TlGaO₂(OH)₂ (Pnma, orthorhombic) by HSE06+D3 => calculated least direct gap 2.52 eV, calculated band gap with spin-orbit coupling 2.51 eV, density 7.45 g/cm³, energy above competing phases 34 meV/atom
double perovskite Sr₂ScTaO₆ (P2₁/c, monoclinic) by HSE06 => calculated least direct gap 5.16 eV
PbZnO₂ (P6₃mc, hexagonal) by HSE06 => calculated least direct gap 3.83 eV
Cs₂K₂Mg₃F₁₀ (Cmce, orthorhombic) by HSE06 => calculated least direct gap 8.54 eV
BaTa2O6 (P-31m) by HSE06 => calculated least direct gap 6.13 eV; vs experiment: BaTa2O6 (tetragonal, P4/mbm): band gap = 3.8 eV
ScV₃O₉ (C2/c, monoclinic) by HSE06 => calculated least direct gap 4.15 eV
Sr₂ZrTiN₄ (P4/nmm, tetragonal) by HSE06 => calculated least direct gap 2.11 eV, calculated band gap with spin-orbit coupling 2.08 eV
ilmenite-type ZnMnO₃ by HSE06 => calculated least direct gap 3.42 eV
Cs6Ag3Ta2AsTe4S8 (Fddd) by HSE06 => calculated least direct gap 0.37 eV, calculated band gap with spin-orbit coupling 0.51 eV
Na₂CuVO₄ (Pc, monoclinic) by HSE06 => calculated least direct gap 2.87 eV
Sr₃Nb₆F₂₀ (P-3m1, trigonal) by r²SCAN => calculated least direct gap 1.51 eV
La₄PoTe₅ (Pmc2₁, orthorhombic) by HSE06 => calculated least direct gap 0.54 eV
CsRbSn₂I₄Br₂ (P2₁, monoclinic) by r2SCAN+rVV10 => calculated least direct gap 1.06 eV
LiHg₁₀Zn₆RuO₁₈ (P1, triclinic) by HSE06 => calculated least direct gap 2.17 eV
MgZnSi2N4 (Pc) by HSE06 => calculated least direct gap 5.50 eV, density 4.02 g/cm³, energy above competing phases -3 meV/atom
CuInMo₃I₈ (P-1, triclinic) by HSE06 => calculated least direct gap 2.01 eV
LiAl₂SbTe₂ (I-4m2, tetragonal) by HSE06+D3 => calculated least direct gap 2.05 eV, calculated band gap with spin-orbit coupling 1.79 eV, density 4.33 g/cm³, energy above competing phases 16 meV/atom
Si₃As₄Te₁₂ (I-43d, cubic) by HSE06 => calculated least direct gap 2.26 eV
Na2Mg5Al18O32F2 (R3m) by HSE06 => calculated least direct gap 5.60 eV
K2NiF4-type Ba₂SnO₄ by HSE06 => calculated least direct gap 4.72 eV
CaDy₂O₄ (Fd-3m, cubic) by HSE06 (remark: 4f levels left out) => calculated least direct gap 5.77 eV
Zn₄O(BO₃)₂ (F4₁32, cubic) by HSE06 => calculated least direct gap 3.81 eV
Ba₃(BO₃)₂ (R-3c, rhombohedral) by r²SCAN => calculated least direct gap 4.98 eV
BaLaAlTiO6 (F-43m) by HSE06 => calculated least direct gap 4.43 eV, calculated band gap with spin-orbit coupling 4.42 eV